Task: estimate the PBE result for ScGeSbTe$_4$ in Cccm.
Answer: energy relative to the I-4m2 order 13.12 meV/atom

Q: What does PET-OMAD-S (machine-learned potential) give for Al$_2$BP$_3$ in C222$_1$ (ordered variant in C2221)?
A: The energy relative to the I-4m2 order is -76.18 meV/atom.

Task: estimate the PET-OMAD-S (machine-learned potential) result for Bi$_2$SnTe$_4$ in Cccm.
Answer: energy relative to the I-4m2 order -4.510 meV/atom

Q: What does MACE-MPA-0 (machine-learned potential) give for NiFeB$_2$ in I4$_1$md?
A: The energy relative to the I-4m2 order is 26.05 meV/atom.

Task: estimate the GFN1-xTB (tight binding) result for InGa2As3 in C222.
Answer: energy relative to the I-4m2 order -7.231 meV/atom

Task: estimate the r2SCAN result for GeScBiTe4 in Cmme.
Answer: energy relative to the I-4m2 order -6.116 meV/atom

Task: estimate the PBEsol result for GeSc$_2$Te$_4$ in Cccm.
Answer: energy relative to the I-4m2 order 13.08 meV/atom

Task: estimate the Stillinger-Weber (force field) result for HgCd$_2$Te$_3$ in C222.
Answer: energy relative to the I-4m2 order 0.001 meV/atom

Task: estimate the PBE result for In3Sb2As in C2221.
Answer: energy relative to the I-4m2 order -6.036 meV/atom

Task: estimate the PBE result for In$_3$P$_2$Sb in C222.
Answer: energy relative to the I-4m2 order -0.209 meV/atom

Q: What does r2SCAN give for NiCoHfSi$_2$ in C2 (remark: doubtful: it includes the strain energy of another functional's geometry)?
A: The energy relative to the I-4m2 order is 5.899 meV/atom.

Task: estimate the r2SCAN+D4 result for AlIn$_2$Sb$_3$ in C222$_1$ (remark: doubtful: it includes the strain energy of another functional's geometry).
Answer: energy relative to the I-4m2 order -5.744 meV/atom

Task: estimate the AM05 result for Zn$_3$SeTe$_2$ in C222$_1$ (remark: doubtful: it includes the strain energy of another functional's geometry).
Answer: energy relative to the I-4m2 order -4.531 meV/atom

Task: estimate the revPBE result for InSc$_2$YN$_4$ in Cccm (remark: doubtful: it includes the strain energy of another functional's geometry).
Answer: energy relative to the I-4m2 order -7.452 meV/atom